Computed values

We ran r²SCAN on L10 NiPd(201) surface and found that its electron work function is 4.53 eV.
When orthorhombic Cr2FeP3(101) surface [Pnma] is calculated with r²SCAN, the electron work function is 5.09 eV.
When the (001) surface of Nb4V12BeB9 [P4/mcc] is calculated with r²SCAN, the electron work function is 4.73 eV.
When hexagonal LiLaGe(10-10) surface [P63mc] is calculated with r²SCAN, the electron work function is 2.67 eV.
When tetragonal Sr4MgPdSi2(211) surface [I4/mcm] is calculated with r²SCAN, the electron work function is 2.15 eV.
When orthorhombic TlNiO3(100) surface [Pnma] is calculated with r²SCAN, the electron work function is 6.12 eV.
We ran r²SCAN on orthorhombic ThCo3(041) surface [Cmcm] and found that its electron work function is 3.41 eV.
We ran r²SCAN on L12 MnPt3(221) surface and found that its electron work function is 4.92 eV.
We ran r²SCAN on tetragonal Sc4MnRuIn2(112) surface [P4/mmm] and found that its electron work function is 3.83 eV.
We ran r²SCAN on tetragonal CaNi4Ga2(310) surface [P42/mnm] (treated as non-magnetic) and found that its electron work function is 3.70 eV.
When hexagonal TiC8(0001) surface [P6/mmm] is calculated with r²SCAN, the electron work function is 3.46 eV.
We ran r²SCAN on the (10-10) surface of CoRu [P63/mmc] and found that its electron work function is 4.68 eV.
We ran r2SCAN+rVV10 on the (103) surface of CdZnGe2As4 [I-42m] and found that its electron work function is 4.54 eV.
When the (01-15) surface of NaFe4N4 [R-3m] is calculated with r²SCAN, the electron work function is 3.85 eV.
When the (100) surface of Mn3Pb [Cmcm] is calculated with r²SCAN, the electron work function is 3.92 eV.
We ran r²SCAN on the (101) surface of Co2RuBe3 [C2/m] and found that its electron work function is 4.73 eV.
When orthorhombic MoMn(110) surface [Cmme] is calculated with r²SCAN, the electron work function is 4.03 eV.
We ran r²SCAN on rhombohedral Sr3N2(0001) surface [R-3c] and found that its electron work function is 2.51 eV.
When orthorhombic NbIrCu(111) surface [Pnma] is calculated with r²SCAN, the electron work function is 4.13 eV.
We ran r²SCAN on orthorhombic CoRhSi(013) surface [Pnma] and found that its electron work function is 4.79 eV.
We ran r²SCAN on tetragonal Sc3Co4Pd2In3(001) surface [I4/mmm] (same orientation, cut at a different position) and found that its electron work function is 3.95 eV.
We ran r²SCAN on trigonal Ba3Sn4Ge2(10-13) surface [P-3m1] and found that its electron work function is 3.31 eV.
We ran r²SCAN on the (010) surface of Sc2BiTe [Pbcm] and found that its electron work function is 4.13 eV.
When the (100) surface of LaMgCu4 [F-43m] is calculated with r²SCAN, the electron work function is 3.63 eV.